DFT results

Formula, Space group, Case, Method, "Static ω_min in the supercell (SCPH, ML potential, T = 600 K) [1/cm]", SCPH static frequency of the lowest cell-doubling phonon at 600 K with an MLIP [1/cm], "Lowest static optical phonon frequency at Γ (SCPH, ML potential, 600 K) [1/cm]", Anharmonicity measure σ including zero-point motion at 600 K from SCPH with a machine-learned potential, Volume at 600 K from SCPH with a machine-learned potential [Å³/atom], SCPH phonon free energy at 600 K using a machine learning interatomic potential [meV per atom]
magnesium silver antimonide (MgAgSb), I-4c2, temperature: 600, "PET-OMAD, anharmonic (SCPH), on a structure that the potential relaxed and DFT didn't", 11, 24, 11, 0.45, 22.69, -206.4